thermal ALD of Mo on Mo(110) from Mo((CH3)3CN)2Cl2, then O2, then H2, doses: 10 Pa for 2 s then 100 Pa for 10 s then 100 Pa for 10 s, with 5 s purges by a mean-field microkinetic model on RPBE//rev-vdW-DF2 (worse than guessing on published processes) (remark: this model missed its lab check; the model has no sink for the precursor's carbon, so any that stays limits growth; saturation is unsure, as dense layers rebuild the surface; no growth of Mo, with solid Mo4O11 favoured; that may be false, as this functional puts deposition too far uphill) -> net number of Mo atoms deposited per unit area per cycle at 100 °C 0.00 atoms/nm², net number of Mo atoms deposited per unit area per cycle at 200 °C 0.00 atoms/nm², net number of Mo atoms deposited per unit area per cycle at 300 °C 0.00 atoms/nm²